When Fr2CaAt4 [No. 139] is calculated with HSE06 hybrid DFT, the calculated band gap Eg is 3.7 eV.
We ran r2SCANh on CuAu-type In0.5Ga0.5P and found that its calculated band gap Eg is 1.9 eV. Experiment gives In0.5Ga0.5P (alloy, F-43m) a band gap of 1.9 eV (298 K, direct, random alloy (disordered Ga/In)).
When BeSi3B21As3 [Cm] is calculated with r2SCAN+rVV10, the calculated band gap Eg is 1.7 eV.
We ran HSE06 hybrid DFT on CsGaTe2 [No. 15] and found that its calculated band gap Eg is 2.1 eV.